DFT results

Within r2SCAN meta-GGA, Ti4ZnInN2 (P-6m2) is found to have a number of electrons in occupied 5p states per In atom of 2.3, a centre of gravity of the occupied In 5p states with respect to the Fermi energy of -3.36 eV, a number of electrons in occupied 2p states per N atom of 4.1 and a centre of gravity of the occupied N 2p states with respect to the Fermi energy of -5.63 eV.
Within r2SCAN+rVV10, the silver manganese vanadium telluride Ag₂MnV₂Te₆ (#12) is found to have a magnetization M of 0.67 μ_B/atom.
Within r2SCAN+U, the strontium gallium tungsten oxide SrGaWO₅ (#15) is found to have a splitting between the top valence band and the next same-spin band of 0.00 eV.
Li2MnNpO6 (R3) was studied in r2SCAN meta-GGA, where its magnetization M equals 0.40 μ_B/atom.
Within r2SCAN meta-GGA, Ca₆LaZn₂ intermetallic (#12) is found to have a density of electronic states at εF of 0.89 per eV per atom.
Ti2Zn2GaAl (P-6m2) was studied in r2SCAN meta-GGA, where its reflectance (λ = 450 nm) equals 40 %, its reflectance (λ = 550 nm) equals 42 %, its reflectance (λ = 633 nm) equals 46 % and its reflectance (λ = 650 nm) equals 47 %.
BaF₁₂Sb₂ (#2) was studied in r2SCAN+rVV10, where its computed minimum direct band gap equals 5.88 eV and its computed band gap including spin-orbit coupling equals 5.88 eV.
Within r2SCAN+U, NiO₉P₃Tl (#146) is found to have a ⟨V_Bader⟩(Tl) of 30.1 Å3, a ⟨V_Bader⟩(Ni) of 8.7 Å3, a ⟨V_Bader⟩(P) of 3.0 Å3 and a ⟨V_Bader⟩(O) of 16.2 Å3.
the ytterbium vanadium oxide YbVO₃ (#2) was studied in r2SCAN+U, where its magnetization M equals 0.20 μ_B/atom.
EuMoO4F (P21/c) was studied in r2SCAN meta-GGA, where its electron effective mass equals 46.00 m0.
In₂Bi intermetallic (#194) was studied in r2SCAN+rVV10, where its CIE L* equals 90, its CIELAB red-green coordinate a* equals 0.00, its b* equals -2 and its CIE 1976 a,b chroma equals 2.
Within r2SCAN meta-GGA, K₂HgCl₄·H₂O (#55) is found to have a magnitude of CQ(H) of 0.260 MHz and a highest NQR transition frequency for H of 0.202 MHz.
the zirconium tungsten oxide ZrW₂O₈ (#164) was studied in r2SCAN+rVV10, where its energy above the convex hull equals 82 meV atom⁻¹, its cohesive energy equals 6.79 eV/atom, its calculated density equals 5.86 g/cc and its formation energy with SOC equals -2.641 eV/atom. Measurements on ZrW2O8 (cubic, ordered, P213) find a density of 5.0345 g/cm³ (0.3 K).
Within r2SCAN meta-GGA, Sc6GeSe5 (C2/m) is found to have a resistivity–mean free path product along the worst axis of 18.4 ×10⁻¹⁶ Ω m².
LaMnIn₅ intermetallic (#123) was studied in r2SCAN meta-GGA, where its computed E_gap equals 0.00 eV.
LaNaSSe (#160) was studied in r2SCAN+SOC, where its VB spin splitting equals 35 meV and its conduction-band spin splitting equals 0.00 meV.
K4Y3ScO8 (R-3m) was studied in r2SCAN meta-GGA, where its electron effective mass equals 0.85 m0.
Within r2SCAN meta-GGA, Y5ScCu6 (Immm) is found to have a zz component of the Sc electric-field-gradient tensor in its principal axis system of 0.57 ×10²¹ V/m², an asymmetry parameter η of the Sc EFG tensor of 0.29, a magnitude of CQ(Sc) of 3.01 MHz and a highest NQR transition frequency for Sc of 0.639 MHz.
C4H2Cl2N2 (P21/c) was studied in r2SCAN+rVV10, where its energy above the convex hull equals 240 meV atom⁻¹, its cohesive energy equals 4.81 eV/atom and its calculated density equals 1.83 g/cc.
Mn3O4F2 (P21/c) was studied in r2SCAN+U, where its conduction-band effective mass at 11° from [101] equals 0.89 m0, its electron effective mass along b equals 3.9 m0 and its conduction-band effective mass at 10° from [10−1] equals 4.5 m0.
the lithium strontium copper nitride LiSr₂CuN₂ (#136) was studied in r2SCAN meta-GGA, where its electron effective mass equals 0.54 m0.
Within r2SCAN meta-GGA, Ag3Al4 (I4mm) is found to have a reflectance (λ = 450 nm) of 78 %, a reflectance (λ = 550 nm) of 79 %, a reflectance (λ = 633 nm) of 78 % and a reflectance (λ = 650 nm) of 78 %.
Sr₂Mg₅Au₃ intermetallic (#36) was studied in r2SCAN meta-GGA, where its average QTAIM charge of Sr equals 1.31 e, its average QTAIM charge of Mg equals 1.22 e and its average QTAIM charge of Au equals -2.91 e.
Within r2SCAN+rVV10, ClH₂STl (#51) is found to have a zz component of the Tl electric-field-gradient tensor in its principal axis system of 10.5 ×10²¹ V/m², an asymmetry parameter η of the Tl EFG tensor of 0.19, a zz component of the H electric-field-gradient tensor in its principal axis system of 1.90 ×10²¹ V/m², an asymmetry parameter η of the H EFG tensor of 0.15, a magnitude of CQ(H) of 0.131 MHz and a highest NQR transition frequency for H of 0.103 MHz.